Calculated properties

* SiCl4 adsorbed on the α-cristobalite SiO2 (101) surface with 2.4 OSiMe3 nm⁻² and 2.4 OH nm⁻², associative (non-dissociative) adsorption at 0.61 nm⁻²: RPA+rSE@PBEsol//r2SCAN+rVV10 (remark: not checked against measurements; distant slab atoms move, so it may depend on the cell's size; one of several forms of this termination) adsorption energy (negative if bound) -0.39 eV
* a-InGaZnO4 at a low density of 5.53 g/cm³, O atom (neighbours Ga at 1.84 Å (which has 4 O), Zn at 1.98 Å (4 O), In at 2.17 Å (5 O), Ga at 2.27 Å (5 O)), defect-free quenched configuration #1, spectral broadening 1 eV, measured ZnO peak used as the energy calibration standard: r2SCAN with a full core hole (remark: such values missed their lab check; a learned potential made the glass) onset of the O K-edge absorption (where the cross-section reaches 0.25 Mb) 532.34 eV, centroid of the O K-edge absorption (over 528 to 548 eV) 539.02 eV, peak energy of the O K-edge absorption (1st of 3 peaks) 533.8 eV, peak energy of the O K-edge absorption (2nd of 3 peaks) 539.1 eV, peak energy of the O K-edge absorption (3rd of 3 peaks) 542.7 eV
* OH-terminated amorphous TiO2 (4.1 OH nm⁻²), reaction O-H* + Ru(tmm)(CO)3 → O-Ru(CO)3(tmm·H)* (Ru(tmm)(CO)3 = tricarbonyl(trimethylenemethane)ruthenium) at a full inhibitor layer of acetylacetone (enol) (bound by Hacac + OH* → C5H7O2* + H2O; 2.0 per nm²), cell footprint 1.46 nm²: optB88-vdW//r2SCAN+rVV10 (remark: not checked against measurements; one patch of a glass that a learned potential made) reaction energy (from the separated reactants to the adsorbed products) -0.53 eV
* single Sb-for-Si substitution 0.3 Å under the mixed Ni–Si termination of NiSi(111), lattice constants ordered b < a < c: BEEF-vdW on rescaled rev-vdW-DF2 geometries (remark: the same calculation in rev-vdW-DF2 missed its lab check on pure metals) substitution energy (Sb taken from gaseous SbH3 minus 3/2 H2, Si returned to solid Si) -1.73 eV, segregation energy (from the like site 4.9 Å deep, negative if this site is favored) -1.80 eV
* free-standing 2H-WTe2 monolayer with an W interstitial inside the layer: r2SCAN+rVV10 + SOC (remark: such values missed their lab check) transition level above valence band (-1/-2) 1.50 eV, transition level below conduction band (-1/-2) -0.64 eV, transition level relative to the vacuum level (-1/-2) -3.09 eV
* substitutional Mg impurity at a lattice site 2.3 Å beneath the (111) surface of Pd: RPBE on rescaled rev-vdW-DF2 geometries (remark: the same calculation in rev-vdW-DF2 missed its lab check on pure metals) substitution energy (Mg taken from solid Mg, Pd returned to solid Pd) -2.31 eV, segregation energy (from the like site 4.5 Å deep, negative if this site is favored) -0.17 eV
* the aqueous cleavage of the Si-Si bond of Si(SiH3)2(OH)-SiH3 (a cluster model of silicon) by F⁻, 2 further explicit waters, etchant at 1 mol/L, associative path: LC-ωPBE-D3(BJ)/SMD//B3LYP-D4 (remark: this method missed its lab check) Gibbs energy of the reactant complex relative to the separated reactants (25 °C) 2.3 kJ/mol, Gibbs energy of the first transition state relative to the separated reactants (Si-F forms, 25 °C) 43.7 kJ/mol, Gibbs energy of the first intermediate relative to the separated reactants (adduct, 25 °C) 26.1 kJ/mol, Gibbs energy of the second transition state relative to the separated reactants (Si-Si breaks, 25 °C) 67.5 kJ/mol, Gibbs energy of the second intermediate relative to the separated reactants (with the bond broken and a new group on the center, 25 °C) 63.0 kJ/mol, Gibbs energy of the product complex relative to the separated reactants (25 °C) -49.9 kJ/mol
* Ga- and V-codoped o-Hf0.5Zr0.5O2 (Pca2₁), Ga at 9.38% and V at 9.38% of the cation sublattice, zero stress, single Hf13Zr13Ga3V3O64 SQS, single domain, axis 1 ∥ long axis, axis 3 ∥ P (fluorite reference): LDA (remark: not checked against measurements) piezoelectric constant e33 -1.84 C/m², piezoelectric constant e31 -1.72 C/m², piezoelectric constant e32 -2.11 C/m², piezoelectric constant e15 -0.09 C/m², piezoelectric constant e24 0.86 C/m²
* germanium-I, pair made of the vacancy and the vacancy (VGe–VGe), at the measured lattice, charge -3, spin 1/2, about C1 symmetry, nucleus: Ge with 3 Ge at 2.49 to 2.52 Å, with the most spin: HSE06 (remark: probably depends on the cell's size; sensitive to the k-mesh; rough, as it's sensitive to the k-mesh; the isotropic part lacks core polarization) principal ⁷³Ge hyperfine value (smallest in size) -215 MHz, principal ⁷³Ge hyperfine value (middle in size) -216 MHz, principal ⁷³Ge hyperfine value (largest in size) -239 MHz
* free-standing (110) slab of tetragonal (P42/nmc) HfO2 with 6 cation layers, ε_∥ = +1.5% (biaxial), both faces clean, symmetry constraints on, (hkl) in the 3.6 × 3.6 × 5.2 Å setting: r2SCAN on r2SCAN+rVV10 geometries (remark: not checked against measurements; keeps its phase only while its symmetry is held) surface energy (mean of both faces, relative to the equally strained crystal) 2.10 J/m2, energy relative to the bulk monoclinic (P21/c) phase without strain 746.0 meV per cation, magnitude of the difference between its faces' vacuum levels 0.00 eV
* the aqueous cleavage of the Si-N bond of SiF3-NH2 (a cluster model of silicon nitride) by H3PO4, 3 further explicit waters, etchant at 1 mol/L, associative path: r2SCAN-D4/SMD//B3LYP-D4 (remark: this method missed its lab check; the change with temperature is unreliable; another path, with a much lower barrier, may be taken instead; ωB97M-V's Si-N barriers are far below those from measured etch rates) log10 of the Eyring rate per bond in s⁻¹ (80 °C, 1 mol/L of etchant) 3.2, log10 of the Eyring rate per bond in s⁻¹ (160 °C, 1 mol/L of etchant) 5.0
* gaseous SnCl2(py), name: dichloro(pyridine)tin: r2SCAN-D4//ωB97X-D3(BJ) (remark: not checked against measurements) vertical ionization energy 8.54 eV, adiabatic ionization energy 8.06 eV, vertical electron affinity 0.63 eV, adiabatic electron affinity 1.14 eV, anion vertical detachment energy 1.44 eV
* Ti at the Mo/β-Si3N4 coincidence phase boundary, (110) plane of Mo against (0001) plane of β-Si3N4, one solute per 1.05 nm² of interface, lattice-matched at 15:2 surface cells with a 19.5° twist, mismatch strain of 3.6% and 1.5% taken up by Si3N4: PBEsol (remark: the same calculation in r2SCAN missed its lab check; an idealized interface, with no sites tried inside the Si3N4) Rice-Wang change in the work of separation per solute atom (negative if embrittling) (solute on the Mo fracture surface) 0.44 eV
* SiF2 adsorbed on Si/Ti-terminated Ti5Si3(0001): detailed balance with unit sticking on optB88-vdW//rev-vdW-DF2 (remark: the same calculation in rev-vdW-DF2 missed its lab check on binding energies; the program warned about an electronic state) log10 of the desorption rate constant in s⁻¹ (200 °C) -10.0, log10 of the desorption rate constant in s⁻¹ (300 °C) -5.2, log10 of the desorption rate constant in s⁻¹ (400 °C) -1.9
* CH3NH* → CH3* + NH* on Si-terminated IrSi(011) (lattice parameters b < a < c): rev-vdW-DF2 (remark: not checked against measurements) reaction energy (each species adsorbed separately) 0.33 eV
* Cu (copper) (Fm-3m), suspended (100)-oriented film, 0.72 nm in thickness,, 4-atomic-layer-thick film: r²SCAN (remark: not checked against measurements) excess energy over the bulk crystal (0 K) 0.344 eV/atom, excess energy per nominal surface area (0 K) 1.73 J/m²
* gaseous AsH(OH), name: hydrido(hydroxo)arsenic: ωB97M-V//ωB97X-D3(BJ) change in the cation's energy on relaxing from the neutral's geometry -0.14 eV, change in the anion's energy on relaxing from the neutral's geometry -0.29 eV
* F⁻-mediated splitting of Si(OSiH3)(OH)2-OSiH3 (SiO2 model cluster) at its Si–O bond under aqueous conditions, 3 added explicit waters, c(etchant) = 1 mol/L, along the associative path: PBE0-D3(BJ)/SMD//B3LYP-D4 (remark: this method missed its lab check) Gibbs energy barrier at 25 °C (largest rise from the reactants or any minimum reached first) 67.0 kJ/mol, log10 of the Eyring rate per bond in s⁻¹ (25 °C, 1 mol/L of etchant) 1.1
* bare TiN(100), reaction toluidine → C7H8N* + H* (by N-H scission, with the H going to the surface's N; toluidine = p-toluidine), 1.16 nm² cell, gas at 10 Pa: transition-state theory on r2SCAN+rVV10 (remark: this method missed its lab check on sticking probabilities; with estimated vibrations) log10 of the prefactor of the reaction from the adsorbed state in s⁻¹ (250 °C) 13.2, log10 of the rate constant of the reaction from the adsorbed state in s⁻¹ (250 °C) 5.9
* splitting of AlCl2* into AlCl* and Cl* on the NiAl(110) facet: non-spin-polarized r2SCAN+rVV10//rev-vdW-DF2 (remark: the same calculation in rev-vdW-DF2 missed its lab check; these minima needn't be the lowest) forward barrier from the local minimum just before the transition state 0.427 eV, reverse barrier from the local minimum just after the transition state 0.015 eV
* aqueous cleavage of the Si-N bond of Si(OH)2-NH in the ring Si(OH)2NH(SiH2NH)2 (a cluster model of silicon nitride) by F⁻, 3 added explicit waters, c(etchant) = 1 mol/L, along the associative path: PBE0-D3(BJ)/SMD//B3LYP-D4 (remark: this method missed its lab check; the change with temperature is unreliable; ωB97M-V's Si-N barriers are far below those from measured etch rates) log10 of the Eyring rate per bond in s⁻¹ (80 °C, 1 mol/L of etchant) 1.5
* reaction chd* → cyclo[CH2CHCHCHCHCH]* + H* on Si-terminated tetragonal WSi2(112), chd: 1,3-cyclohexadiene: harmonic transition-state theory on RPBE//rev-vdW-DF2 log10 of the forward rate constant in s⁻¹ (200 °C) 2.5, log10 of the forward rate constant in s⁻¹ (300 °C) 4.6, log10 of the forward rate constant in s⁻¹ (400 °C) 6.0, log10 of the backward rate constant in s⁻¹ (300 °C, per site at unit coverages) 4.7, log10 of the reaction probability per collision from the gas (300 °C) -5.8
* TMG on clean Ni(111), coverage 1.20 per nm², reacted: split into GaCH3 (on Ni) and 2 × CH3 (on Ni), 2 Ga-C bonds opened: rev-vdW-DF2 (remark: the same calculation in r2SCAN+rVV10 missed its lab check) reactive adsorption energy from the gas (negative if exothermic) -2.50 eV
* intermediate of the gas-phase ligand exchange Cu(Me-amd) + Al(CH3)3 → Cu(CH3) + Al(Me-amd)(CH3)2, singlet, with both the old and the new bonds; Me-amd: N,N'-dimethylacetamidinate: ωB97X-D3(BJ) entropy at 298 K and 1 bar relative to the separated reactants -198.3 J/(mol K), Cu-Al distance (additional bond between the two reactants) 2.42 Å, Cu-Al Mayer bond order (additional bond between the two reactants) 0.28, total Hirshfeld charge on the first reactant's atoms 0.26 e